According to DFT (LDA), perovskite-phase SrZrO<sub>3</sub> (Pnma structure fully optimized at 0 GPa, pseudocubic axes chosen so that a ≤ b ≤ c) (remark: this method missed its lab check) has a unit-cell dimension a of 4.047 Å, a unit-cell dimension b of 4.059 Å, a c lattice parameter of 4.059 Å and a V<sub>cell</sub>/Z of 66.68 Å3.

According to DFT-r2SCAN, interstitial H in amorphous In-Zn-O with an In/Zn atomic ratio of 1/5 (charge state -1, H bonded to two Zn atoms (1.66 and 1.68 Å), closest O 2.60 Å away from H) (remark: a learned potential made the glass; this method's wavenumbers just missed their lab check) has an ω<sub>max</sub> of H (harmonic) of 1522 cm^-1 and a q<sub>Bader</sub>(H) of -0.41 e.

At the DFT (LDA) level, Sr<sub>3</sub>Ti<sub>2</sub>O<sub>7</sub> (Ruddlesden-Popper) (single-domain I4/mmm phase at 0 K, (001) thin film with +0.5% in-plane biaxial strain, axes as in the undistorted RP cell, a ≤ b, strain held fixed) (remark: the same calculation in r2SCAN+rVV10 missed its lab check) shows a mean static dielectric constant ε<sub>0</sub> of 130, an out-of-plane ε(0) of 25.9, a static dielectric constant along a of 181, a static κ along the b axis of 181 and a static dielectric tensor component ε<sub>cc</sub> of 25.9.

According to LC-ωPBE-D3(BJ)/SMD//B3LYP-D4, the aq. reaction producing Ga(OH)<sub>2</sub>(ONH<sub>2</sub>)(H<sub>2</sub>O) + H<sub>2</sub>O from H<sub>2</sub>O<sub>2</sub> + Ga(OH)<sub>2</sub>(NH<sub>2</sub>)(H<sub>2</sub>O) (1 M in pure H2O, no dissociation, no explicit solvent waters) (remark: checked against only a few measurements) has a Δ<sub>r</sub>G(25 °C) of -78.5 kJ mol⁻¹.

According to HSE06 + Boltzmann transport with a constant mean free path, pyrite-type RhSe2 (Pa-3) (r2SCAN structure) (remark: not checked against measurements) has a three-axis-averaged transverse orbital Δρ/ρ(0) at Bℓ = 100 T nm (ℓ the mean free path) of 2.2 %, a three-axis-averaged transverse orbital Δρ/ρ(0) at Bℓ = 1000 T nm (ℓ the mean free path) of 38 %, an ordinary (orbital) longitudinal magnetoresistance averaged over three axes at a field–mean-free-path product of 100 T nm of 1.0 % and an ordinary (orbital) longitudinal magnetoresistance averaged over three axes at a field–mean-free-path product of 1000 T nm of 20 %.

According to DFT-PBEsol, 5-atom Sn nucleus on a Ta(110) substrate (most stable configuration found, no reaction with the surface) (remark: the same calculation in r2SCAN+rVV10 missed its lab check) has an E<sub>b</sub> = [n E<sub>adatom</sub>/slab − E<sub>cluster</sub>/slab − (n − 1) E<sub>slab</sub>]/n of 0.33 eV, an energy cost of splitting off one atom as an isolated adatom of 0.22 eV and an energy to split into supported clusters of 3 and 2 atoms of 0.46 eV.

According to PBEsol on HSE06 geometries, Fe incorporated on the Sn sublattice in rutile SnO<sub>2</sub> (charge 0, spin 2, about D2h symmetry, nucleus: Sn with 6 O at 2.05 to 2.11 Å, 3.16 Å from the atom with the most spin, mean of 2 alike) has a spin density integrated over the atom's Voronoi cell of 0.008 electrons.

At the r²SCAN + harmonic transition-state theory level, F<sub>i</sub> migration in tantalum nitride (TaN) (P-6m2, no. 187) (in the (001) plane, where transport is slowest) (remark: not checked against measurements; a lower path may have been missed) shows a log₁₀ D (D in m²/s) at 100 °C of -72.1, a log₁₀ D (D in m²/s) at 400 °C of -42.7, a log₁₀ D (D in m²/s) at 800 °C of -29.0, an activation energy for diffusion from the Arrhenius slope at 400 °C of 4.90 eV and a common logarithm of the diffusion frequency factor D₀ in m²/s at 400 °C of -6.0.

At the CCSD(T)//PBE0-D3(BJ) level, the gas-phase reaction In(NEt2)3 + H2S → In(NEt2)2(SH) + HNEt2 (remark: not checked against measurements) shows a ΔH_298K for the reaction of -81.2 kJ mol⁻¹.

At the HSE06 (partly with r²SCAN force constants) + T-matrix and Boltzmann transport level, Mg incorporated on the Zn sublattice in zinc selenide (ZnSe) (electrically neutral, 1x10^20 defects/cc) (remark: the same calculation in r2SCAN missed its lab check) shows an avg. phonon-defect scattering rate (ΔIFC only, f = 0.5 THz) of 0.0071 ns⁻¹, an avg. phonon-defect scattering rate (ΔIFC only, f = 1 THz) of 0.18 ns⁻¹, an avg. phonon-defect scattering rate (ΔIFC only, f = 1.5 THz) of 2.4 ns⁻¹, an avg. phonon-defect scattering rate (ΔIFC only, f = 2 THz) of 11 ns⁻¹ and an avg. phonon-defect scattering rate (ΔIFC only, f = 3 THz) of 3.0 ns⁻¹.

According to transition-state theory on HSE06-D3(BJ)//r²SCAN+rVV10, the reaction SiH2Cl2(g) + H* → SiH2Cl* + HCl(g) (exchange with a surface group; the two bonds swap partners) at a surface Si atom at a step's edge on H-terminated 4H-SiC(000-1) with bilayer steps (2.62 nm² supercell) (remark: not checked against measurements; a higher saddle may lie on the way) has a common logarithm of the barrier-crossing frequency per free site, in s⁻¹, from the gas at 1 Torr and 1100 °C of -4.6, a common logarithm of the barrier-crossing frequency per free site, in s⁻¹, from the gas at 1 Torr and 1350 °C of -3.4, a common logarithm of the barrier-crossing frequency per free site, in s⁻¹, from the gas at 1 Torr and 1600 °C of -2.5, a log k (base 10, s⁻¹) referenced to the adsorbed state, T = 1100 °C of 3.7, a log k (base 10, s⁻¹) referenced to the adsorbed state, T = 1350 °C of 5.1 and a log k (base 10, s⁻¹) referenced to the adsorbed state, T = 1600 °C of 6.1.

At the r²SCAN on r²SCAN+rVV10 geometries level, a surface Mo atom (bonded to O and 10 Mo, and to N of the adsorbate; 1.1 Å below the adsorbate-free surface's top heavy atom) beside intact adsorbed benzotriazole on Mo(110) surface with a 1/2 ML (2×1) oxygen overlayer in threefold sites (adsorbed at an areal density of 0.89/nm²) shows a net Bader charge of the molybdenum atom in the ground state of 0.51 e and a Bader atomic charge q(Mo) in the core-hole final state, hole charge counted of 0.06 e.